First-principles data

compound  space group  case  functional  remark  result  experimental value
hawleyite (CdS)  -  nonmagnetic calculation  r²SCAN  -  ρ 4.73 g cm⁻³; energy of cohesion 2.82 eV atom⁻¹  CdS (P63mc): cohesive energy 132 kcal/mol; CdS (sphalerite, F-43m): density 4.826 g/cm³
LiMnVO4  #63  -  G0W0 from HSE06  -  spin-conserving Eg^dir (G0W0/HSE06) 4.22 eV; spin splitting of the conduction band edge (HSE06+G0W0) 0.00 eV; QP energy gap Eg from HSE06-based G0W0 4.13 eV; valence band edge spin splitting (HSE06+G0W0) 0.00 eV  -
orthorhombic MgSiN2  -  ion: Mg, by: vacancy, directions: 1  r2SCAN (on a learned potential's structures, which DFT didn't relax again where its forces were small, with any size correction from that potential's own relaxations)  -  Mg vacancy migration barrier along the lowest-energy path 0.62 eV  -
ilmenite-type MnSnO3  -  double counting: following, bands: pbesol, kelvin: 600  PBEsol+DMFT at 600 K with no U on the anions, paramagnetic  -  band gap of the paramagnetic state from DMFT 1.28 eV; largest dynamically screened local magnetic moment along a single axis in the paramagnetic phase (DMFT) 4.81 μB; largest DMFT instantaneous local moment m_inst along the spin quantisation axis 4.83 μB  -
Y3Zr2N4 (0 0 1) surface  #12  -  r²SCAN  -  specific surface energy 1.91 J/m²  -
AgTiF6  #2  -  r2SCAN+U+rVV10  -  bulk modulus 32 GPa  -
In2TeS2  R3m  -  r2SCAN+rVV10  -  bulk modulus 35 GPa  -
K5SnAs3  P21/c  -  r2SCAN+rVV10  -  net magnetic moment μ 0.00 μB per atom  -
Pd6Zn2B  #225  -  r²SCAN  -  volume per atom 14.0 Å3/atom  -
Tm4Si2O7S3  #141  -  HSE06  4f levels left out  calculated energy gap 3.66 eV  -
Zr4SiC3  #194  -  r²SCAN  -  ρ 6.06 g cm⁻³; energy above the convex hull of competing phases 54 meV per atom; energy of cohesion 7.23 eV atom⁻¹; density of states at the Fermi level 0.24 per eV per atom  -
AgCd2AlTe4  #121  -  r2SCAN+rVV10  -  shear modulus G 15 GPa; elastic modulus 41 GPa  -
SiP4Se8  #216  -  r2SCAN+rVV10  -  volume per atom 23.2 Å3/atom  -
Sr2Zn3Si  #44  -  r²SCAN  -  ρ 4.54 g cm⁻³; energy above the convex hull of competing phases 40 meV per atom; energy of cohesion 2.45 eV atom⁻¹; density of states at the Fermi level 0.68 per eV per atom  -
Tc2MnSi  #225  -  r²SCAN  -  ρ 8.96 g cm⁻³; energy above the convex hull of competing phases -100 meV per atom; energy of cohesion 5.53 eV atom⁻¹; density of states at the Fermi level 0.47 per eV per atom  -
Sc6Ni2Si  #71  -  r²SCAN  -  formation energy from the elements -0.43 eV atom⁻¹  -